DFT results

We ran r2SCAN+rVV10 on the reaction Zr* + 4 F* + 2 CF3COOH(g) → Zr vacancy + ZrF2(CF3COO)2(g) + 2 HF(g) at a top Zr atom (originally bonded to 6 F; already out on the surface, 6.4 Å from its lattice site) on fluorine-terminated m-ZrO₂(1̄11) with a F surface density of 18.0 nm⁻² (rebuilt surface structure, A_cell = 1.33 nm²) (remark: this method missed its lab check on which materials etch; the surface has many rebuilt forms, and lower ones may exist; the surface is metastable, as it has a lower form) and found that its ΔE_overall per atom removed is 2.97 eV.

We ran r2SCAN+rVV10 on the reaction Hf* + 4 F* + 4 HBr(g) → HfBr4(g) + 4 HF(g) at the added Hf atom (originally bonded to 6 F) on HfF₄(100) with a single extra HfF₄ formula unit (periodic surface cell, 1.52 nm² in area) (remark: this method missed its lab check on which materials etch) and found that its ΔE_overall per atom removed is 2.87 eV.